Computed values

amorphous oxide with a metal composition of In:Ga:Zn = 1:4:1, O atom (neighbours Ga at 1.83 Å (which has 4 O), Ga at 1.87 Å (5 O), Ga at 2.26 Å (6 O)), defect-free, melt-quenched sample 8, broadened by 1 eV, energy scale aligned to the experimental peak of ZnO by r2SCAN with a full core hole (remark: not checked against measurements; a learned potential made the glass) → peak cross-section of the O K-edge absorption (1st of 3 peaks) 1.52 Mb, peak cross-section of the O K-edge absorption (2nd of 3 peaks) 0.58 Mb, peak cross-section of the O K-edge absorption (3rd of 3 peaks) 0.41 Mb
the gas-phase dissociative ionization e⁻ + Cr(CO)5(N2) → Cr(CO)4(N2)⁺ + CO + 2 e⁻ by r2SCAN-D4//ωB97X-D3(BJ) (remark: the double hybrid and the other functionals disagree; a ground state's spin is unsure) → thermochemical threshold energy at 0 K 10.03 eV
S-decorated O vacancy near the interface of amorphous Al2O3 on amorphous InGaZnO4, z = 0.7 Å into amorphous InGaZnO4, with z = 0 at interface 2 by HSE06 (remark: one site in one model; the passivant doesn't stay bonded at the defect; its depth differs with its charge) → net spin moment (charge state +6) 0.00 μB, length of the S atom's shortest bond, to O (charge state +6) 1.509 Å, intrinsic atomic orbital (IAO) charge of the S atom (charge state +6) 1.71 e
AlI adsorbate on the RhAl(110) slab with mixed Al–Rh termination and a pre-existing P adlayer of 7.9 atoms/nm², A = 1.01 nm² by RPBE//rev-vdW-DF2 (remark: the same calculation in rev-vdW-DF2 missed its lab check on clean surfaces; the surface itself rearranges; the layer rearranges into a lower form than its reference; the search may have missed a lower arrangement of the layer) → adsorption energy (negative if bound) -1.60 eV, change in adsorption energy from the clean surface (positive if weaker) 1.09 eV